Calculated properties

optB88-vdW predicts that ScCu3O6 (space group Cmmm) (-1.5% uniaxial strain along [010], other dimensions held) has a density of states within about 0.2 eV of the Fermi level of 0.666 states/eV per atom.
mBEEF gives Ti₄SnSb (space group #187) a density of states within about 0.2 eV of the Fermi level of 1.049 states/eV per atom.
DFT-LDA predicts that hafnium indium carbide MAX phase (uniaxial strain ε = -3% along [1-100]) has a density of states within about 0.2 eV of the Fermi level of 0.255 states/eV per atom.
DFT (PBEsol) predicts that Ta₅VCr₂ (space group #139) ((110) biaxial strain, ε = +1.5%) has a density of states within about 0.2 eV of the Fermi level of 1.286 states/eV per atom, an energy relative to the unstrained cell of 5.269 meV/atom and a mean in-plane stress, positive in tension of 3.516 GPa.
mBEEF gives SrYMg4Pt2 (space group Amm2) a density of states within about 0.2 eV of the Fermi level of 0.568 states/eV per atom.
rev-vdW-DF2 predicts that TaS2 (space group R-3m) (+2% uniaxial strain along [0001], other dimensions held) has a density of states within about 0.2 eV of the Fermi level of 0.502 states/eV per atom, an energy relative to the unstrained cell of 0.941 meV/atom and a uniaxial stress, positive in tension of 0.892 GPa.
SCAN+rVV10 predicts that GeSi₆C₃ (space group #160) (external pressure of 1.5 GPa) (remark: doubtful: the cell's symmetry or starting geometry may have kept it from a lower structure) has a density of states within about 0.2 eV of the Fermi level of 0.274 states/eV per atom.
DFT (PBEsol) gives TaMo (space group #227) a density of states within about 0.2 eV of the Fermi level of 0.692 states/eV per atom, a shear modulus (Hill average) of 72.86 GPa, a Young's modulus (Hill average) of 198.8 GPa, an elastic constant C11 of 380.4 GPa, an elastic constant C12 of 176.1 GPa and an elastic constant C44 of 57.96 GPa.
DFT (r2SCAN) predicts that TiCo₂As₂ (space group #164) (uniaxial strain ε = +1.5% along [1-100]) has a density of states within about 0.2 eV of the Fermi level of 0.730 states/eV per atom, an energy relative to the unstrained cell of 1.453 meV/atom and a uniaxial stress, positive in tension of 2.295 GPa.
DFT (r2SCAN) predicts that MoRu₄Co₃ (space group #35) (external pressure of 3 GPa) has a density of states within about 0.2 eV of the Fermi level of 0.968 states/eV per atom, a spin polarisation near the Fermi level of -6.00 % and a largest spin moment on one atom of 1.417 μB.
rMS-RPBEl gives La₃Ni₄Ga₂ (space group #12) (+1.6% biaxial strain in (100), no Poisson relaxation) (remark: doubtful: the average over energy may be far from the value at the Fermi level itself, and can even change the other way) a density of states within about 0.2 eV of the Fermi level of 0.787 states/eV per atom.
DFT (r2SCAN) predicts that Al₃Mo₂Cu (space group #123) (+2% biaxial strain in (001), no Poisson relaxation) has a density of states within about 0.2 eV of the Fermi level of 0.522 states/eV per atom, an energy relative to the unstrained cell of 11.53 meV/atom and a mean in-plane stress, positive in tension of 5.924 GPa.
DFT (r2SCAN) gives PdPtSi2 (space group P4mm) (+1% uniaxial strain along [100], other dimensions held) a density of states within about 0.2 eV of the Fermi level of 0.184 states/eV per atom, a mean Fermi velocity of 7.603 10⁵ m/s, an energy relative to the unstrained cell of 0.965 meV/atom and a uniaxial stress, positive in tension of 2.078 GPa.
r²SCAN+rVV10 predicts that trigonal GST-225 (+1.5% [1-100]/[0001] shear strain) (remark: doubtful: the k-mesh, or the interpolation on it, may be too coarse) has a density of states within about 0.2 eV of the Fermi level of 0.102 states/eV per atom.
SCAN predicts that HgGaSe₂ (space group #140) (external pressure of 6 GPa) has a density of states within about 0.2 eV of the Fermi level of 0.404 states/eV per atom.
PBEsol+SOC predicts that Mn₂InGe (space group #123) has a density of states within about 0.2 eV of the Fermi level of 0.608 states/eV per atom, a largest spin moment on one atom of 1.950 μB and a largest orbital moment on one atom, in size of 0.023 μB.
hybrid DFT (HSE06) predicts that FeIn4 (space group Im-3m) (remark: doubtful) has a density of states within about 0.2 eV of the Fermi level of 0.444 states/eV per atom, a shear modulus (Hill average) of 27.21 GPa, a Young's modulus (Hill average) of 69.15 GPa, an elastic constant C11 of 89.26 GPa, an elastic constant C12 of 30.76 GPa and an elastic constant C44 of 25.93 GPa.
optPBE-vdW predicts that BaCa2Cu2In2 (space group R-3m) has a density of states within about 0.2 eV of the Fermi level of 0.854 states/eV per atom.
DFT (PBEsol) predicts that USn3 (space group Pm-3m) (remark: not the ground state) has a density of states within about 0.2 eV of the Fermi level of 1.915 states/eV per atom, a mean Fermi velocity of 1.885 10⁵ m/s, a shear modulus (Hill average) of 40.87 GPa, a Young's modulus (Hill average) of 105.2 GPa, an elastic constant C11 of 115.3 GPa and an elastic constant C12 of 65.88 GPa.
hybrid DFT (HSE06) gives Nb₃MoCo₃Al (space group #187) a density of states within about 0.2 eV of the Fermi level of 0.535 states/eV per atom.
DFT (PBEsol) gives Ga3P2As (space group Immm) (on the lattice of In3P2As) a density of states within about 0.2 eV of the Fermi level of 0.636 states/eV per atom.
LDA+SOC gives Sn2VSe5Te (space group P3m1) a density of states within about 0.2 eV of the Fermi level of 0.526 states/eV per atom, a largest spin moment on one atom of 1.349 μB and a largest orbital moment on one atom, in size of 0.037 μB.
DFT (r2SCAN) gives tantalum monoboride (TaB) (space group #225) a density of states within about 0.2 eV of the Fermi level of 0.171 states/eV per atom, a mean Fermi velocity of 6.376 10⁵ m/s, a shear modulus (Hill average) of 169.0 GPa, a Young's modulus (Hill average) of 417.8 GPa, an elastic constant C11 of 586.1 GPa and an elastic constant C12 of 102.3 GPa.
DFT (r2SCAN) predicts that Zr₂Nb₂CN (space group #156) (in the Ta₂Nb₂CN lattice) has a density of states within about 0.2 eV of the Fermi level of 0.513 states/eV per atom.
hybrid DFT (HSE06) gives Co₂Pd₂Fe₃ (space group #107) a density of states within about 0.2 eV of the Fermi level of 0.295 states/eV per atom, a spin polarisation near the Fermi level of -36.35 % and a largest spin moment on one atom of 3.376 μB.
DFT (PBEsol) gives Co₄Pt₃Mn₂ (space group #12) ((001) biaxial strain, ε = -3.6%) a density of states within about 0.2 eV of the Fermi level of 1.551 states/eV per atom, a spin polarisation near the Fermi level of 8.44 %, a largest spin moment on one atom of 2.475 μB, an energy relative to the unstrained cell of 25.56 meV/atom and a mean in-plane stress, positive in tension of -9.423 GPa.
AM05 predicts that Mo2Ga2C (space group P63/mmc) has a density of states within about 0.2 eV of the Fermi level of 0.413 states/eV per atom.
DFT (PBEsol) predicts that TiTa2NiSi4 (space group Pmm2) has a density of states within about 0.2 eV of the Fermi level of 0.655 states/eV per atom, a shear modulus (Hill average) of 55.23 GPa, a Young's modulus (Hill average) of 148.9 GPa, a Poisson's ratio (Hill average) of 0.348, a longitudinal speed of sound in a polycrystal of 5.301 km/s and a transverse speed of sound in a polycrystal of 2.557 km/s.
optB88-vdW predicts that Ni₂CuIn₂ (space group #164) ((0001) biaxial strain, ε = -1.5%) has a density of states within about 0.2 eV of the Fermi level of 0.568 states/eV per atom.
DFT (r2SCAN) gives Ti₅VAlC₃ (space group #160) a density of states within about 0.2 eV of the Fermi level of 0.521 states/eV per atom, a spin polarisation near the Fermi level of 48.01 % and a largest spin moment on one atom of 1.322 μB.
rVV10 gives PdNb₂S₆ (space group #12) (uniaxial strain ε = +2% along [010]) a density of states within about 0.2 eV of the Fermi level of 0.139 states/eV per atom, an energy relative to the unstrained cell of 3.605 meV/atom and a uniaxial stress, positive in tension of 2.975 GPa.
r²SCAN+D3(BJ) gives vanadium ditelluride (VTe₂) (space group #160) (external pressure of 0.5 GPa) a density of states within about 0.2 eV of the Fermi level of 0.253 states/eV per atom, a mean Fermi velocity of 2.006 10⁵ m/s, a spin polarisation near the Fermi level of 67.65 % and a largest spin moment on one atom of 1.249 μB.